DFT results

r²SCAN predicts that AlMnCoMgO<sub>6</sub> (R-3, No. 148) has a volume of 9 Å³ per atom.
r²SCAN predicts that NbTa<sub>2</sub>O<sub>8</sub> (P-1, No. 2) has a volume of 13 Å³ per atom.
r²SCAN+rVV10 predicts that WNiCu<sub>2</sub>S<sub>5</sub> (P-42<sub>1</sub>m, No. 113) has a volume of 20 Å³ per atom.
r²SCAN predicts that Ga<sub>8</sub>Mg<sub>8</sub>NaK<sub>4</sub>Rb<sub>2</sub>NH<sub>2</sub>O<sub>2</sub>F<sub>48</sub> (P1, No. 1) has a volume of 14 Å³ per atom.
r²SCAN+U gives SrFeO<sub>4</sub>B (Pnma, No. 62) a volume of 12 Å³ per atom.
r²SCAN gives BaHgGe2O6 (P1) a volume of 15 Å³ per atom.
r²SCAN gives CaI<sub>2</sub> (P4<sub>2</sub>/mnm, No. 136) a volume of 43 Å³ per atom.
r²SCAN predicts that IrLa<sub>2</sub>CaO<sub>6</sub> (C2/m, No. 12) has a volume of 14 Å³ per atom.
r²SCAN+U predicts that RuTi<sub>2</sub>O<sub>5</sub> (Pmn2<sub>1</sub>, No. 31) has a volume of 11 Å³ per atom.
r²SCAN+U gives Ni<sub>2</sub>Y<sub>2</sub>O<sub>5</sub> (C2/m, No. 12) a volume of 11 Å³ per atom.
r²SCAN+rVV10 predicts that RuO2(NO2)(NO3) (P-1) has a volume of 13 Å³ per atom.
r²SCAN predicts that Ca5VP4 (P21/m) has a volume of 23 Å³ per atom.